Simulation summary

r2SCAN gives Li₂IrSi₃ [#194] a mass per unit volume of 5.70 g/cm^3, an energy above the convex hull of competing phases of -27 meV atom⁻¹, a cohesion energy of 4.56 eV/atom and a total DOS at the Fermi energy of 0.24 per eV per atom. r2SCAN gives TcRu₂Si₂ [#107] a cell volume per atom of 12.7 Å³/atom. r²SCAN+rVV10 gives CsPt₂Ge₂ [#139] a magnetization M of 0.00 μ_B/atom. PBEsol gives BeAuScS3 [P3m1] (temperature: 300) a largest eigenvalue of the κ_l tensor at room temperature (Peierls–Boltzmann equation, DFT-PBEsol) of 8.63 W/mK, an average κ_L at room temperature without isotope scattering (PBEsol, phonon BTE) of 6.59 W/mK, a mean frequency-normalised phonon broadening at room temperature from Boltzmann transport with the PBEsol functional of 3.0 %, a coherence fraction κ_C/κ_L at room temperature (PBEsol, BTE) of 3 %, a four-phonon scattering fraction for heat-carrying phonons at room temperature (BTE, PBEsol) of 11 % and a phonon mean free path at 50% cumulative lattice thermal conductivity at room temperature (BTE, PBEsol) of 17.0 nm. r2SCAN gives CsTlF₄ [#123] a formation enthalpy of -2.36 eV/atom. r²SCAN, averaged at 300 K predicts that Ga₄Al₂O₉ [#12] has an average hole effective mass of 3.80 m₀. r²SCAN, from the optical spectrum gives LuTe3 [Cmcm] (wavelength: 633, thickness: 10) a free-carrier plasma energy of 6.21 eV. HSE06 predicts that NaYZnSe3 [Cmcm] has a calculated minimum vertical gap between the valence and conduction bands of 2.99 eV. r²SCAN+rVV10 gives LiTe₃ [#229] a formation enthalpy of -0.43 eV/atom. r2SCAN gives LaPt₂CdIn [#119] a mass per unit volume of 11.26 g/cm^3, an energy above the convex hull of competing phases of 18 meV atom⁻¹, a cohesion energy of 4.60 eV/atom and a total DOS at the Fermi energy of 0.56 per eV per atom. r²SCAN+rVV10 predicts that NaLaRhH₆ [#216] has a formation enthalpy of -0.55 eV/atom. r²SCAN+rVV10 predicts that CuZnSn₃P₅ [#4] has an electron effective mass m* of 0.31 m₀. r2SCAN gives Li₅Ga₄ [#164] a spin polarization of the current (negative for minority spin) of 0.0 %. r2SCAN predicts that NaSr2SbO [Cmcm] has a maximum eigenvalue of the hole effective-mass tensor of 1.37 m₀, a vertical energy spacing from the valence band edge to the next band below of 0.10 eV, a smallest vertical gap to the next band up among states near the conduction band edge of 0.86 eV, a closest approach in energy of the top valence band to the next lower band around the VBM of 0.05 eV, a splitting between the spin-up and spin-down conduction band minima of 0.00 eV and an absolute VBM offset between spin channels of 0.00 eV. r²SCAN+D4 gives Mo₂PoO₈ [#156] a formation enthalpy of -1.81 eV/atom. r²SCAN+rVV10 gives CdSb2O4 [C2/m] a mass per unit volume of 6.26 g/cm^3, an energy above the convex hull of competing phases of 17 meV atom⁻¹ and a cohesion energy of 4.04 eV/atom.